- amorphous InGaZnO4 containing an O_i defect, at a site where it rests at charge 0 as a peroxide ion, with O bonded to Ga at 1.99 Å, Zn at 2.06 Å, In at 2.30 Å, and O bonded to Zn at 1.99 Å, Zn at 2.20 Å: HSE06 (relaxed in HSE06) (remark: a learned potential made the glass; not checked against measurements, and a related check on crystals missed; one site in one model) effective correlation energy U -0.46 eV